Simulation summary

Crystal  Space group  Case  Theory  Remark  Surface energy per unit area [J/m²]
SrY3In2 (110) surface  Pmc21  film thickness 14.0 Å  optPBE-vdW  doubtful: it includes the strain energy of another functional's geometry  1.01
CN  Pnnm  (010) surface, 10.6 Å film  PBEsol  -  2.11
Co4GaSe8 (001) surface  F-43m  film thickness 10.0 Å  vdW-DF3-opt1  doubtful: it includes the strain energy of another functional's geometry  0.45
Mn2Ga5  P4/mbm  (100) surface, 8.7 Å film  PBEsol  -  1.34
Mg2IrZn2 (110) surface  C2/c  film thickness 8.5 Å  PBEsol  -  1.10
manganese monoboride (100) surface  Cmcm  film thickness 5.8 Å  HSE06  doubtful: it includes the strain energy of another functional's geometry  2.62
Ir5Co4 (110) surface  I4/mmm  film thickness 11.0 Å  SOGGA  not the ground state; doubtful: it includes the strain energy of another functional's geometry  3.34
FePd4 (110) surface  I4/m  film thickness 12.9 Å  optPBE-vdW  doubtful: it includes the strain energy of another functional's geometry  1.77
PdNi5 (10-10) surface  P-3m1  film thickness 6.6 Å  r2SCAN+rVV10  -  2.45
Cd3Hg2SeTe4 (100) surface  Imm2  film thickness 4.6 Å  PBEsol  -  0.20
dicobalt nitride (100) surface  Pnnm  film thickness 6.3 Å  HSE06  doubtful: it includes the strain energy of another functional's geometry  2.06
Zr4PdAg (101) surface  P4/mmm  film thickness 12.6 Å  SevenNet-l3i5 (machine-learned potential)  -  1.50
Pd5Cu4  I4/mmm  (110) surface, 5.7 Å film  PBEsol  -  1.83
BaPd2Au (11-20) surface  R-3m  film thickness 11.6 Å  PET-OMAD-S (machine-learned potential)  -  0.93
Sc3Rh2Ag (110) surface  P4/mmm  film thickness 4.5 Å  HSE06  doubtful: it includes the strain energy of another functional's geometry  1.37
Al5P2As3 (100) surface  C2  film thickness 13.3 Å  PBEsol  -  1.50
W2B3  Imm2  (100) surface, 6.1 Å film  HSE06  doubtful: it includes the strain energy of another functional's geometry  3.64
LaCoAl  P21/c  (010) surface, 8.8 Å film  r²SCAN  -  1.09
NbSiC2 (100) surface  Pmn21  film thickness 7.9 Å  r2SCAN+D3(BJ)-ATM  -  2.12
Nb3W2Mo4 (10-10) surface  P-3m1  film thickness 15.5 Å  r2SCAN+SOC  doubtful: it includes the strain energy of another functional's geometry  3.24
ZrAu2 (100) surface  I4/mmm  film thickness 8.9 Å  HSE06  doubtful: it includes the strain energy of another functional's geometry  1.89
Fe3CoNi (110) surface  P4mm  film thickness 5.2 Å  EAM (force field)  -  1.70
Ti3VC2Sb2 (11-20) surface  P3m1  film thickness 4.8 Å  PBEsol  -  2.01
ScAu3 (001) surface  Pmmn  film thickness 10.0 Å  TM  -  1.40